DFT results

wurtzite GaN, (10-10) slab, 5.5 Å film
functional: r2SCAN+rVV10
ionization potential (IP): 5.98 eV
experimental value: GaN (P63mc): ionisation energy = 7.5 eV (p-type; sum of electron affinity and band gap)

PdSeO3 (space group P2_1/m, #11), isolated sheet, 2 layers
functional: optB88-vdW
CBM depth below vacuum: 4.36 eV

CuAu-type BiLi
functional: DFT-PBE
remark: doubtful
DOS within ~0.2 eV of EF: 0.321 states/eV per atom

AlCuNi (space group Cm, #8)
functional: DFT-PBE
separation of the closest pair of atoms: 2.447 angstrom